Calculated properties

formula & space group & case & theory & remark & formation energy [eV/atom] \\
\hline
Mg2HgTe3 & I-4m2 & - & PET-OMat-S (machine-learned potential) & - & -0.6 \\
SnPtS$_2$Se$_2$ & - & 2D sheet & MACE-MPA-0 (machine-learned potential) & - & -0.4 \\
WTiV$_2$O$_8$ & Pm, no. 6 & - & RPBE & doubtful: it includes the strain energy of another functional's geometry & -2.2 \\
SnPb & Fm$\bar{3}$m, no. 225 & - & PET-OMat-S (machine-learned potential) & - & 0.1 \\
K$_2$TeCl$_3$Br$_3$ & R3m, no. 160 & - & PBE & - & -1.3 \\
TaMoCN & R3m, no. 160 & - & rVV10 & doubtful: it includes the strain energy of another functional's geometry & -0.4 \\
Mg4AgBi2Sb3 & Pm & - & PBE & - & -0.1 \\
Zr$_2$Ta$_2$Si$_3$Ge & Pm, no. 6 & - & r2SCAN+SOC & doubtful: it includes the strain energy of another functional's geometry & -0.4 \\